First-principles data

1. CoSbP (No. 14): hybrid DFT (HSE06) average distance from Co to its 7 nearest neighbors 2.406 Å
2. Fe3CoB4 (No. 8): DFT (PBEsol) average distance from Co to its 7 nearest neighbors 2.100 Å